{"formula": "HfSnSi2O8", "sg": "I-4m2", "xc": "DFT-PBEsol", "hole mass (harmonic mean over directions) [m_e]": 2.304}
{"formula": "trigonal CoMg2", "sg": "P-3m1", "xc": "PET-OMat-S (machine-learned potential)", "lowest optical phonon at the zone centre (negative if imaginary) [cm⁻¹]": 128.3}
{"formula": "tetragonal Cu2CdHfO4", "sg": "I4mm", "xc": "DFT-PBEsol", "volume [Å³/atom]": 12}
{"formula": "orthorhombic HfTiGe2", "sg": "Pmma", "case": "biaxial ε∥ = +0.75%, (001) plane", "xc": "DFT-PBE", "lattice constant a [Å]": 7.673, "lattice constant b [Å]": 3.863, "lattice constant c [Å]": 4.791, "density [g/cm³]": 8.691, "mean distance to the nearest neighbour [Å]": 2.722, "shortest distance from Hf to its first shell of neighbours [Å]": 2.722}
{"formula": "cubic MgIr2Al", "sg": "Fm-3m", "xc": "MS2", "theoretical band gap [eV]": 0.0}
{"formula": "trigonal B3PAsSb", "sg": "P3m1", "xc": "PET-OMAD-S (machine-learned potential)", "shear modulus (Hill average) [GPa]": 96.53, "Young's modulus (Hill average) [GPa]": 232.1, "elastic constant C11 [GPa]": 268.1, "elastic constant C12 [GPa]": 65.05, "elastic constant C13 [GPa]": 51.18, "elastic constant C33 [GPa]": 297.4}
{"formula": "trigonal Ga4SeS3", "sg": "P3m1", "case": "biaxial ε∥ = +1.5%, (0001) plane", "xc": "r²SCAN+D3(BJ)", "mean electron effective mass [m_e]": 0.20}
{"formula": "tetragonal Hf2ZrTiS8", "sg": "P-42m", "case": "under an applied pressure of 5 GPa", "xc": "DFT (LDA)", "lattice constant a [Å]": 6.002, "lattice constant c [Å]": 6.051, "density [g/cm³]": 5.732, "mean distance to the nearest neighbour [Å]": 2.408}